DFT results

Crystal	System	Functional	Remark	Hafnium 4f7/2 core-electron binding energy shift (ΔCEBE) from the same level in the substrate [eV]	Hf 4f7/2 CLS in the initial-state approximation, relative to the substrate peak [eV]	Hf 4f7/2 final-state shift vs. the substrate line [eV]
fluorinated monoclinic HfO2(-111), with 18.3 F per nm²	Hf atom (bonded to 4 N, and to F of the surface) of intact adsorbed Hf(NEtMe)4, coverage 0.76 per nm²	r²SCAN ΔSCF on r²SCAN+rVV10 geometries	its lab check passed, but had no case like this; the surface is metastable, as it has a lower form; a bond of the surface opens; less sure for a transition metal in a compound	-2.20	-2.23	0.03